Formula & System & Method & Remark & Result \\
\hline
amorphous HfO$_{2}$ surface with an OH density of 6.7 nm⁻² & reaction O-[C6H15Si]* + HfCl4 → O-HfCl3* + [C6H15Si]Cl at a full inhibitor layer of butyl(dimethylamino)dimethylsilane (bound by SiMe2(nBu)(NMe2) + H* → SiC6H15* + C2H7N; 2.5 per nm²), 1.19 nm² cell, gas at 10 Pa & transition-state theory on r2SCAN+rVV10 & not checked against measurements; one patch of a glass that a learned potential made; with estimated vibrations & log10 of the prefactor of the reaction from the adsorbed state in s⁻¹ (250 °C) 10.5; log10 of the rate constant of the reaction from the adsorbed state in s⁻¹ (250 °C) -8.0 \\
clean Cu(111) surface & reaction C4H11O3Si* → C4H9* + H2O3Si* at a full inhibitor layer of butyltrihydroxysilane (bound by Si(nBu)(OH)3 → SiC4H11O3* + ½ H2; 5.4 per nm²), 1.48 nm² cell & rev-vdW-DF2//r2SCAN+rVV10 & r2SCAN+rVV10 missed its lab check on layers' densities and losses; the reference surface relaxed to a lower form & activation barrier 2.89 eV \\
bare Pt(111) & MoO2Cl2 adsorbed on a full inhibitor layer of butanal (bound by butanal → C4H7O* + ½ H2; 5.4 per nm²), 1.67 nm² cell, gas at 10 Pa & transition-state theory on rev-vdW-DF2//r2SCAN+rVV10 & not checked against measurements; the reference layer relaxed to a lower form; with estimated vibrations & log10 of the equilibrium fractional coverage by the intact molecule, ignoring reactions (400 °C) -10.8 \\
bare W(110) & reaction Hf(NMe2)4 → Hf(NMe2)3* + NMe2* (Hf(NMe2)4 = tetrakis(dimethylamido)hafnium) at a full inhibitor layer of butanethiol (bound by BuSH → C4H9S* + ½ H2; 6.1 per nm²), less one molecule per cell,, 1.48 nm² cell & rev-vdW-DF2//r2SCAN+rVV10 & not checked against measurements; from a constrained structure, not a true saddle; the reference layer relaxed to a lower form & transition-state energy (relative to the separated reactants) 5.12 eV; activation barrier (from the adsorbed state) 5.69 eV; shift of the transition-state energy by the inhibitor (inhibited less uninhibited surface, each at its best site) 8.13 eV \\
clean Ru(0001) surface & reaction [C6H5S]* + Ru(EtCp)2 → EtCp* + [C6H5S]Ru(EtCp)* (Ru(EtCp)2 = bis(ethylcyclopentadienyl)ruthenium) at a full inhibitor layer of benzenethiol (bound by PhSH → C6H5S* + ½ H2; 1.9 per nm²), 1.57 nm² cell, gas at 10 Pa & transition-state theory on optB88-vdW//r2SCAN+rVV10 & not checked against measurements; from a constrained structure, not a true saddle; with estimated vibrations & log10 of the rate constant of the reaction from the adsorbed state in s⁻¹ (250 °C) -20.7 \\
amorphous SiO$_{2}$ surface with an OH density of 4.1 nm⁻² & reaction [C6H5O3P]H* + HfCl4 → [C6H5O3P]HfCl3* + HCl at a full inhibitor layer of phenylphosphonic acid (bound by PhPO3H2 + OH* → PC6H6O3* + H2O; 3.4 per nm²), 1.45 nm² cell & ωB97M-V//r2SCAN+rVV10 & not checked against measurements; a chelated product may be lower; one patch of a glass that a learned potential made; the slab has a lower form & reaction energy (from the separated reactants to the separated products) -0.04 eV \\
(2×1)-O/Mo(110) with 1/2 ML of O at 3-fold sites & reaction [C6H6N]* + HfCl4 → Cl* + [C6H6N]HfCl3* at a full inhibitor layer of aniline (bound by aniline → C6H6N* + ½ H2; 3.9 per nm²), less one molecule per cell,, 1.82 nm² cell, gas at 10 Pa & transition-state theory on r2SCAN+rVV10 & not checked against measurements; from a constrained structure, not a true saddle; the product can fall back, so it assumes a further step that takes 1 s; the top may be a constrained point on the way into the layer; with estimated vibrations & log10 of the net rate per site in s⁻¹, ignoring competing reactions (150 °C) -6.2; log10 of the net rate per site in s⁻¹, ignoring competing reactions (250 °C) -7.6; log10 of the net rate per site in s⁻¹, ignoring competing reactions (350 °C) -8.6 \\
pristine (100) surface of TiN & reaction [C6H5N]H* + Y(MeCp)3 → [C6H5N]Y(MeCp)2* + MeCpH (Y(MeCp)3 = tris(methylcyclopentadienyl)yttrium) at a full inhibitor layer of aniline (bound by aniline → C6H6N* + ½ H2; 4.5 per nm²), less one molecule per cell,, 1.78 nm² cell, gas at 10 Pa & transition-state theory on rev-vdW-DF2//r2SCAN+rVV10 & not checked against measurements; from a constrained structure, not a true saddle; with estimated vibrations & log10 of the rate constant of the reaction from the adsorbed state in s⁻¹ (250 °C) -24.7 \\
amorphous Ta$_{2}$O$_{5}$ with 4.7 OH/nm² after Ru(chd)(CO)$_{3}$ → Ru(chd)(CO)$_{2}$* + CO & reaction Ru(chd)(CO)2* + H2 → RuH(CO)2(chd·H)* (and then RuC8H10O2 leaves to the gas), 1.27 nm² cell & rev-vdW-DF2//r2SCAN+rVV10 & not checked against measurements; one patch of a glass that a learned potential made; the precursor's own reaction is doubtful; the slab has a lower form & reaction energy (from the separated reactants to the adsorbed products) -0.35 eV; reaction energy (from the separated reactants to the separated products) 0.61 eV; desorption energy of the gaseous product 0.96 eV \\
bare Rh(111) & reaction Ru(EtCp)2 → C14H17Ru* + H* (by C-H scission; Ru(EtCp)2 = bis(ethylcyclopentadienyl)ruthenium) at a full inhibitor layer of (dimethylamino)trimethylsilane (bound by SiMe3(NMe2) → SiC5H14N* + ½ H2; 2.0 per nm²), less one molecule per cell,, 0.99 nm² cell & rev-vdW-DF2//r2SCAN+rVV10 & not checked against measurements; its electronic state is in doubt; r2SCAN+rVV10's magnetism here may be an artefact & transition-state energy (relative to the separated reactants) -0.28 eV; shift of the transition-state energy by the inhibitor (inhibited less uninhibited surface, each at its best site) 1.15 eV; reaction energy (from the separated reactants to the adsorbed products) -1.00 eV \\
amorphous TiO$_{2}$ surface with an OH density of 4.1 nm⁻² & reaction Ru(acac)2(CO)2 → Ru(acac)(CO)2* + acac* (Ru(acac)2(CO)2 = bis(acetylacetonato)dicarbonylruthenium), 1.46 nm² cell & r2SCAN+rVV10 & this method missed its lab check on barriers; a lower, reacted state exists; one patch of a glass that a learned potential made; the saddle may be that of another motion & activation barrier (from the adsorbed state) 0.62 eV \\
bare (001) face of TiSi$_{2}$ in the C54 structure (Strukturbericht notation) & reaction Hf(MeCp)2Me2 → C14H19Hf* + H* (by C-H scission; Hf(MeCp)2Me2 = dimethylbis(methylcyclopentadienyl)hafnium), 1.57 nm² cell & optB88-vdW//r2SCAN+rVV10 & not checked against measurements; other bonds change too; the slab has a lower form & reaction energy (from the separated reactants to the adsorbed products) -0.90 eV \\
pristine (100) surface of TiC & reaction [C4H9S]* + Hf(NMe2)4 → NMe2* + [C4H9S]Hf(NMe2)3 (Hf(NMe2)4 = tetrakis(dimethylamido)hafnium) at a full inhibitor layer of butanethiol (bound by BuSH → C4H9S* + H*; 2.5 per nm²), 1.21 nm² cell & r2SCAN+rVV10 & not checked against measurements; from a constrained structure, not a true saddle; the true top may be higher & transition-state energy (relative to the separated reactants) 0.39 eV; activation barrier (from the adsorbed state) 1.30 eV \\
amorphous MoO$_{3}$ with 4.1 OH/nm² (model of the native oxide on Mo) & reaction [C2H5O]* + Ru(tmm)(CO)3 → [C2H5O]Ru(tmm)(CO)2* + CO (Ru(tmm)(CO)3 = tricarbonyl(trimethylenemethane)ruthenium) at a full inhibitor layer of ethanol (bound by EtOH + OH* → C2H5O* + H2O; 3.4 per nm²), less one molecule per cell,, 1.46 nm² cell, gas at 10 Pa & transition-state theory on optB88-vdW//r2SCAN+rVV10 & not checked against measurements; from a constrained structure, not a true saddle; one patch of a glass that a learned potential made; with estimated vibrations & log10 of the rate constant of the reaction from the adsorbed state in s⁻¹ (250 °C) -4.0 \\
bare TaN(100), cubic phase, distorted & reaction [C6H5N]H* + MoO2Cl2 → [C6H5N]MoO2Cl* + HCl at a full inhibitor layer of aniline (bound by aniline → C6H6N* + ½ H2; 3.9 per nm²), 1.54 nm² cell, gas at 10 Pa & transition-state theory on r2SCAN+rVV10 & not checked against measurements; from a constrained structure, not a true saddle; its electronic state is in doubt; the adsorbed precursor is ionized, so this holds only at about one per cell; the ideal slab's distortion is peculiar to this cell; with estimated vibrations & log10 of the prefactor of the reaction from the adsorbed state in s⁻¹ (400 °C) 9.9; log10 of the rate constant of the reaction from the adsorbed state in s⁻¹ (400 °C) -10.3 \\
NH$_{2}$/H-terminated Si(100)-(2×1) (one of each per dimer, all NH$_{2}$ on the same side of the dimer row) & reaction [C4H9S]* + Ru(EtCp)2 → EtCp* + [C4H9S]Ru(EtCp) (Ru(EtCp)2 = bis(ethylcyclopentadienyl)ruthenium) at a full inhibitor layer of butanethiol (bound by BuSH + NH2* → C4H9S* + NH3; 3.4 per nm²), 1.18 nm² cell, gas at 10 Pa & transition-state theory on rev-vdW-DF2//r2SCAN+rVV10 & not checked against measurements; from a constrained structure, not a true saddle; the final products' energy is unknown; with estimated vibrations & log10 of the net rate per site in s⁻¹, ignoring competing reactions (150 °C) -55.2; log10 of the net rate per site in s⁻¹, ignoring competing reactions (250 °C) -45.3; log10 of the net rate per site in s⁻¹, ignoring competing reactions (350 °C) -38.6 \\
bare CoSi2(111), ending in a Si-Co-Si trilayer & HfCl4 adsorbed on a full inhibitor layer of butanethiol (bound by BuSH → C4H9S* + H*; 3.6 per nm²), less one molecule per cell,, 1.10 nm² cell & rev-vdW-DF2//r2SCAN+rVV10 & not checked against measurements & molecular adsorption energy (negative if bound) -0.57 eV \\
amorphous Al2O3 with 7.2 OH per nm², carrying the product of O-H* + MoCp2H2 → O-MoH2(C5H5)* + CpH & reaction MoH2(C5H5)* + H2 → MoH3* + CpH, 1.11 nm² cell & optB88-vdW//r2SCAN+rVV10 & not checked against measurements; one patch of a glass that a learned potential made; the slab has a lower form & reaction energy (from the separated reactants to the adsorbed products) 0.53 eV; reaction energy (from the separated reactants to the separated products) 3.17 eV; reaction energy (from the separated reactants to the separated products, with the surface annealed) 2.89 eV; desorption energy of the gaseous product 2.64 eV \\